DFT results

We ran transition-state theory on rev-vdW-DF2//r2SCAN+rVV10 (no better than guessing on published processes) on the initial uptake of bis(ethylcyclopentadienyl)ruthenium after the inhibitor (dimethylamino)trimethylsilane (100 Pa; a layer with a one-molecule gap in each cell wherever it stays) on bare Ru(0001) surface against a hydroxylated ZrO2(-111) surface of the monoclinic phase, with 4.5 bridging OH per nm² (precursor partial pressure 10 Pa) (remark: this method missed its lab check on sticking probabilities; first steps on ideal surfaces, not a film's selectivity; this approach missed its lab check on selectivity; uptake on Ru(0001) may be too high) and found that its log10(R_Ru(0001)/R_ZrO2) for uptake at 150 °C is 33.0.